First-principles data

Compound, Space group, System, Theory, Remark, "As 3d BE shift due to initial-state effects, relative to the perfect lattice [eV]"
zinc-blende GaAs, F-43m, "arsenic–zinc complex (AsGa–ZnGa), charge -1, atom: As with 4 As at 2.53 to 2.61 Å, part of the defect", r2SCAN ΔSCF, such values missed their lab check; one k-point can split like atoms by about 0.3 eV, 0.64